{"compound": "CaMg₃O₄", "space_group": "Pm3̄m, no. 221", "method": "LDA", "remark": "doubtful: it includes the strain energy of another functional's geometry", "energy of mixing from CaO and MgO in the Fm-3m structure [meV/atom]": 130.8}